Simulation summary

With PBEsol ΔSCF on r2SCAN geometries, we obtain for the O–O complex (OP–OP) in zinc-blende indium monophosphide (charge 0, atom: P with 4 In at 2.54 to 2.74 Å, 4.3 Å from the defect) (remark: such values missed their lab check, which had only other elements; one k-point can split like atoms by about 0.3 eV) a binding-energy shift of the P 2p photoemission peak from its position in the defect-free material of -0.28 eV.

With BEEF-vdW on rev-vdW-DF2 geometries, we obtain for an ordered monolayer of the thiol C6H6S (R-SH → RS* + ½ H2, R = phenyl) on clean Ti(0001) (remark: not checked against measurements; r2SCAN+rVV10's magnetism here may be an artefact; a small difference, which magnifies errors; at one density or more, a ring has leant over, and binds through its carbons; at one density or more, a packing with broken molecules is lower, so the layer may not last; at one density or more, without spin, though the layer may be magnetic) a ΔE_rxn per additional molecule for a coverage change from 3.37 to 3.85 nm⁻² (exothermic if negative) of -6.7 eV.

Calculations on an extra Fe atom in organosilicate glass (SiCOH) with two methyl groups to three Si (Fermi level at mid-gap) with PBEsol on r2SCAN geometries (remark: not checked against measurements; the glass is a bond-switching model; a higher charge may be more stable; an electronic state is unsure) yield an energetically favored charge state of 1 e.

Calculations on the Langmuir–Hinshelwood step Ti(CH3)Cl3* + Al* → Ti(CH3)Cl2* + AlCl* on Al-precovered (17.1 Al per nm²), Al-terminated Al3Ti(110) (cell cross-section 1.4 nm^2) with rev-vdW-DF2 (remark: this method missed its lab check on clean surfaces' barriers; the surface itself rearranges; the layer rearranges into a higher form than its reference, and a lower one may exist; the program warned about an electronic state; the barrier may be too low, as DFT didn't follow the whole path; DFT didn't follow the whole path) yield an activation energy E_a (reference: reactants adsorbed separately) of 0.11 eV.

Calculations on a substitutional Cd impurity (CdGe) in diamond-cubic germanium in #227 (at the measured lattice, charge 0, spin 1, about C3v symmetry, nucleus: Ge with 4 Ge at 2.44 to 2.46 Å, 2.44 Å from the atom with the most spin, mean of 6 alike) with PBEsol on HSE06 geometries (remark: probably depends on the cell's size; sensitive to the k-mesh; the isotropic part lacks core polarization) yield a ⁷³Ge Fermi contact hyperfine interaction of -0.57 MHz and a ⁷³Ge dipolar hyperfine constant T (A∥ = a_iso + 2T) of -0.74 MHz.

With rev-vdW-DF2, we obtain for the band of the umbrella of CH3 bonded to Al (one mode per cell) at the reacting site before the step AlMe2* → AlMe* + Me* (earlier: AlMe3 monomer dissociates at its bond to Me) on clean Ru(0001) (supercell cross-section 1.0 nm²) (remark: not checked against measurements; one Me had left the Al atom beforehand, which the equation doesn't show; other bonds also changed, which the equation doesn't show) an out-of-plane IR intensity per cell of 12 km/mol.

With r2SCAN meta-GGA, we obtain for an O atom (bonded to 4 In; 2.87 Å from the defect) at an O vacancy (charge +2; the missing O was bonded to 3 In; nearest metals In at 2.3 Å, In at 2.5 Å, In at 2.8 Å, In at 3.2 Å and In at 3.2 Å) in amorphous In-Zn oxide (In:Zn = 5:1) (remark: not checked against measurements; a learned potential made the glass; without the cell's charged background, about 0.2 eV higher per unit of positive charge; with the core hole its sign may differ) a ΔE_B(O 1s, initial state) with respect to the pristine-film O average of 0.16 eV and an initial-state ΔBE(O 1s) vs. the same atom without the defect of 0.45 eV.

With r2SCAN with half a core hole, we obtain for an O atom (of a hydroxyl; neighbours Zn at 2.04 Å (which has 4 O), In at 2.21 Å (6 O), In at 2.27 Å (5 O); H at 0.981 Å; 0.98 Å from the defect) at interstitial H (charge +1; as a hydroxyl; nearest metals Zn at 2.4 Å, Zn at 2.5 Å, In at 2.6 Å, In at 2.7 Å and In at 2.9 Å) in amorphous indium zinc oxide with an atomic In:Zn ratio of 2:1 (1 eV smearing, energy calibration from the experimental ZnO peak position) (remark: such values missed their lab check; a learned potential made the glass) a X-ray absorption onset E_onset at the O K edge (0.25 Mb criterion) of 533.83 eV, an O K-edge XAS intensity-weighted average energy (IWAE, 528–548 eV) of 539.74 eV, an energy of the 1st of 3 peaks in the oxygen K-edge X-ray absorption spectrum of 536.8 eV, a photon energy of O K-edge absorption peak 2 of 3 of 539.5 eV and an energy of the 3rd of 3 absorption maxima at the oxygen K edge of 545.6 eV.